[r2SCAN with semicore states] amorphous Ga-Zn oxide (Ga:Zn = 1:2), Ga atom (bonded to 4 O at 1.80 to 1.86 Å), defect-free, quenched sample 7 (remark: such values missed their lab check; a learned potential made the glass): quadrupole interaction constant C_Q of the ⁷¹Ga nucleus = 15.1 MHz
[r2SCAN with a full core hole] amorphous Ga-Zn oxide (Ga:Zn = 5:1), O atom (of a hydroxyl; neighbours Ga at 1.89 Å (which has 5 O), Ga at 1.90 Å (5 O); H at 1.004 Å; 1.0 Å from the defect) at interstitial H (charge +1; as a hydroxyl; nearest metals Zn at 2.4 Å, Ga at 2.6 Å, Ga at 2.6 Å, Zn at 2.8 Å and Zn at 2.8 Å) (remark: such values missed their lab check; a learned potential made the glass): change in oxygen K-edge X-ray absorption onset energy from that of the same atom without the defect = 1.71 eV, O K-edge XANES centroid shift (same atom, with defect minus without) = 1.15 eV
[r2SCAN+rVV10 on r2SCAN geometries] initially bare Ge(100), with buckled dimers (p(2×2)), then modified (added HCl: 0.8 per nm²), recoil ejection of Cl from the surface, kick along the outward normal to the Cl atom, which has 1 Cl-Ge bond to the surface and is outermost, 1.28 nm² cell at 0 K (remark: the same calculation in r2SCAN missed its lab check on differences between elements' cohesive energies): energy to remove a neutral Cl atom to infinity without relaxation = 3.72 eV
[HSE06] zircon-type hafnium orthosilicate, Mn atom occupying a Hf lattice site, charge -1, spin 2, about C2v symmetry, nucleus: Si with 4 O at 1.61 to 1.63 Å, 2.85 Å from the atom with the most spin (remark: the isotropic part lacks core polarization): isotropic hyperfine interaction with the ²⁹Si nucleus = 0.32 MHz, axial spin-dipolar term b of the ²⁹Si A-tensor (A∥ = a_iso + 2b) = -0.62 MHz
[r2SCAN on r2SCAN+rVV10 geometries] adsorbate-free Pd(111), surface Pd atom (bonded to 9 Pd, and to Cl of the adsorbate; level with the adsorbate-free surface's top heavy atom; one of 6 alike) beside reacted Cl2 (split into 2 × Cl (on Pd)), coverage 0.95 per nm² (remark: other products may be lower): Bader atomic charge q(Pd) in the electronic ground state = 0.09 e, net Bader charge of the core-ionized palladium atom, core-hole charge included = 0.25 e, difference between the highest and lowest initial-state Pd 3d5/2 shifts of like atoms = 0.11 eV
[ωB97M-V//ωB97X-D3(BJ)] reactant complex of the gas-phase protolysis MoCp2Cl2 + HCOOH → Mo(HCOO)CpCl2 + CpH, singlet (remark: not checked against measurements): relative enthalpy at 298 K (vs. separated reactants) = -55.0 kJ mol⁻¹
[rev-vdW-DF2] TaI5 adsorbate on Si-terminated TaSi2(10-12) bearing 13.8 H atoms nm⁻², 1.53 nm² cell (remark: this method missed its lab check on clean surfaces): binding energy to the surface (negative if bound) = -1.29 eV
[PBEsol on HSE06 geometries] 4H-carborundum, Mg atom occupying a Si lattice site paired with an Al atom occupying a Si lattice site, 4H polytype, charge -1, spin 1, on the hexagonal site of Si and the quasi-cubic site of Si, about Cs symmetry, nucleus: Si with 4 C at 1.85 to 1.89 Å, 3.84 Å from the atom with the most spin, mean of 2 alike: spin density integrated over the atom's Voronoi cell = 0.009 electrons
[PBEsol on rescaled r2SCAN geometries] TaN (tantalum mononitride) (P-6m2, No. 187), I at a vacancy trap on the Ta sublattice, I next to 6 N and 8 Ta (remark: not checked against measurements; the small cell strains the interstitial, raising its energy): binding energy of interstitial iodine to the vacancy excluding ZPE (positive for attraction) = 10.91 eV, zero-point-corrected vacancy binding energy E_bind of interstitial I (ZPE from r2SCAN, positive when binding is favorable) = 10.93 eV
[r2SCAN+rVV10] HfO2 with the monoclinic P21/c structure, Gd acceptors on 6.25% of the cation sublattice, O-site vacancies (1.56%) providing charge compensation, clamped to the polar phase's (111) plane at -1% biaxial strain, in its own lowest orientation, one quasi-random Hf30Gd2O63 cell (remark: the monoclinic phase is strongly distorted): Q_Bader(Gd), mean = 2.21 e
[r2SCAN] wurtzite beryllia, H interstitial defect paired with a Be-site vacancy, charge -1, Cs symmetry, local vibrational mode: the highest of 3, mainly a stretch of O-H: H→D isotope shift of the defect's harmonic vibrational frequency = -878.5 cm⁻¹, harmonic frequency ratio r = ω(H)/ω(D) for deuterium substitution of the defect's hydrogen = 1.373, Δω_harm (¹⁶O → ¹⁸O at an O site 1.00 Å from the defect H) = -10.3 cm⁻¹
[rev-vdW-DF2 on r2SCAN+rVV10 geometries] amorphous GeO2, reaction Ge-O + NH3 → Ge-NH2 + H-O of one molecule with one Ge-O bond, at one 1.77 Å bond picked as typical, with the attacked Ge bonded to 4 O, and the leaving O to 2 Ge at an angle of 113° to the bond (remark: barely checked against measurements; a learned potential made the glass; other bonds change too; probably about 0.2 eV too low, to judge by coupled cluster on molecules; the attacked bond doesn't fully break): ΔE‡ (relative to the separated gas molecule and glass) = 0.97 eV
[r2SCAN+rVV10] amorphous SiOCN with 11 at.% H (Si40O40N18C10H14 model), reaction Si-N + CH3OH → Si-OCH3 + H-N of one molecule with one Si-N bond, at one 1.72 Å bond picked as typical, with the attacked Si bonded to 2 O and 2 N, and the leaving N to 3 Si at angles of 122° and 127° to the bond (remark: not checked against measurements; the glass is a bond-switching model): reactant complex energy with respect to the isolated molecule and the empty glass = -0.25 eV
[HSE06] β-Ga2O3 (C2/m), Zr on Ga's site next to a vacancy of Ga, on the Ga site with 4 O neighbours at a mean 1.84 Å and the Ga site with 6 O neighbours at a mean 2.00 Å, net spin 1 μB at charge -1 and 0 μB at charge -2, in a metastable form at charge -1 and -2 (remark: one charge is never the lowest (negative U)): mass-weighted displacement ΔQ between charge states -1 and -2 = 2.42 amu^½ Å, maximum atomic displacement between charge states -1 and -2 = 0.17 Å
[harmonic transition-state theory on r2SCAN+rVV10//rev-vdW-DF2] conversion of one adsorbed N2H4 to 2 adsorbed NH2 species on the ruthenium (0001) surface precovered by C2H5 at an areal density of 5.9 per nm², 1.02 nm² cell (remark: the same calculation in rev-vdW-DF2 missed its lab check on clean surfaces' barriers): log10(k1/s⁻¹), forward step, T = 200 °C = 9.4, log10(k1/s⁻¹), forward step, T = 300 °C = 10.1, log10(k1/s⁻¹), forward step, T = 400 °C = 10.6, base-10 logarithm of the per-site reverse rate constant in s⁻¹ at 300 °C and unit coverages = -4.0
[RPBE//r2SCAN+rVV10] initially clean Au(100) after adsorption of 11.9 Cl atoms per nm², removal of one surface atom as AuCl3(g), 1.34 nm² cell (remark: not checked against measurements; a rebuilt layer, which a real surface needn't reach; an upper bound): energy required for removal at the least strongly held site found, any ligands being taken from the surface = 0.64 eV